First-principles data

the reaction SiHCl3* → SiCl3* + H* on Si-terminated C54-TiSi2(111) precovered with 3.9 (Cp) per nm² (1.82 nm² cell) was studied in harmonic transition-state theory on optB88-vdW//rev-vdW-DF2 (remark: the same calculation in rev-vdW-DF2 missed its lab check on clean surfaces' barriers; the layer has a lower arrangement that the search missed; DFT didn't follow the whole path; the saddle is mainly another motion than the bond's breaking; may be too fast, as any rise to the separated fragments isn't counted), where its log10(k1/s⁻¹), forward step, T = 200 °C equals -5.6, its log10(k1/s⁻¹), forward step, T = 300 °C equals -2.6, its log10(k1/s⁻¹), forward step, T = 400 °C equals -0.4 and its common logarithm of the reaction probability per surface collision from the gas phase at 300 °C, layer blocking not included equals -14.2.

Within ωB97M-V//ωB97X-D3(BJ), the gas-phase protolysis Ni(EtCp)2 + HI → Ni(EtCp)I + EtCpH (EtCpH: 1-ethylcyclopentadiene) is found to have a κ_Eckart (highest TS, 100 °C) of 2.1, a κ_Eckart (highest TS, 200 °C) of 1.6, a κ_Eckart (highest TS, 300 °C) of 1.4 and a κ_Eckart (highest TS, 400 °C) of 1.2.

The etch step (*Si)2(*SiH)Si• + HBr(g) → (*Si)2(*SiH)SiBr + H(g) (the dangling bond taking Br from HBr) on Si(100)-(2×1), with one H on each dimer atom (1.18 nm² cell) was studied in transition-state theory on r²SCAN+rVV10 (remark: this method missed its lab check on barriers; semilocal DFT tends to lower or remove radicals' barriers), where its log10 of the forward rate per vacant site (s⁻¹) from the gas at a reactant partial pressure of 1 Torr and 25 °C equals 1.2, its log10 of the forward rate per vacant site (s⁻¹) from the gas at a reactant partial pressure of 1 Torr and 250 °C equals 2.5, its log10 of the forward rate per vacant site (s⁻¹) from the gas at a reactant partial pressure of 1 Torr and 600 °C equals 3.4, its log10(k/s⁻¹) for barrier crossing from the adsorbed state at 25 °C equals 5.5, its log10(k/s⁻¹) for barrier crossing from the adsorbed state at 250 °C equals 9.1 and its log10(k/s⁻¹) for barrier crossing from the adsorbed state at 600 °C equals 11.0.

Within r2SCAN meta-GGA, an In atom (bonded to 6 O; 3.81 Å from the defect) at interstitial H (charge +1; as a hydroxyl; nearest metals In at 2.4 Å, In at 2.7 Å, In at 2.8 Å, In at 2.9 Å and In at 3.7 Å) in amorphous In2O3 (a-In2O3) (remark: such values missed their lab check, which had only other elements; a learned potential made the glass) is found to have a QCC C_Q for In-115 of 169 MHz and an asymmetry ηQ of the quadrupole coupling tensor of 0.46.